Simulation summary

r2SCAN predicts that Ag substituting for In in rock-salt InP (space group Fm-3m) (6.25% Ag) has a lattice parameter a of 5.488 angstrom, an average distance from the impurity site to the 6 nearest atoms of 2.689 angstrom and a change in average atomic volume of -0.436 %.
PBEsol predicts that the (10-10) surface of NiAs-type MgSe (thickness t = 10.0 Å) has an E_vac − E_CBM of 4.0 eV.
PBEsol+DMFT predicts that S substituting for P (9-fold site) in MgCo6P4 (space group P-6m2) (1 in 12) has a largest long-lived d-shell local moment in the paramagnetic state of 0.168 μB and a maximum short-time (τ = 0) d-shell moment of 1.374 μB.
r2SCAN predicts that Mg substituting for V in paramontroseite VO2 (space group Pnma) (1 in 8) has a ΔE_sub of -0.1 eV.
PET-OMat-S (machine-learned potential) gives Ti5Mo3Al4N4 (space group P3m1) an elastic stiffness coefficient c44 of 116.3 GPa and a VRH Poisson's ratio of 0.238.
r²SCAN+D3(BJ) predicts that a sheet of NbWMoSe6 (space group Cm) (1-layer-thick film) has a nearest-neighbor distance averaged over all atoms of 2.537 angstrom, a height difference Δz between the highest and lowest atoms of 3.343 angstrom, a lattice parameter a of 3.371 angstrom and a lattice parameter b of 17.51 angstrom.
BLYP gives the (110) surface of La2Ni (space group C2/m) (thickness t = 14.0 Å) (remark: doubtful: it includes the strain energy of another functional's geometry) an E_surf of 0.8 J m⁻².
vdW-DF3-opt1 predicts that the (110) surface of Pt3Au (space group P4/mmm) (3.9 Å film) has a near-Fermi-level density of states (DOS, window half-width ≈ 0.2 eV) of 1.891 states/eV per atom.
r2SCAN gives Rh4Ni2In2BC (space group I4/mmm) a volume per atom of 13 A^3/atom.
PET-OMat-S (machine-learned potential) predicts that La4CSe3 (space group P2/c) has a formation energy from the elements of -1.5 eV/atom.
LDA predicts that Sc2AsTe (space group P6_3/mmc) has a near-Fermi-level density of states (DOS, window half-width ≈ 0.4 eV) of 0.479 states/eV per atom.
r2SCAN predicts that ordered AlP0.25As0.75 (space group Pmn2_1) has a lattice parameter a of 3.979 angstrom, a lattice parameter b of 15.92 angstrom and a c-axis lattice parameter of 5.623 angstrom.